Compound	Symmetry	System	Theory	Surface energy [J/m²]
Sc2In	P63/mmc	(11-20) surface, ending in Sc2In over Sc2In	r2SCAN meta-GGA	1.15
GaLiNa2As2	Cmce	(010) face, terminated by Na over As	r2SCAN meta-GGA	0.27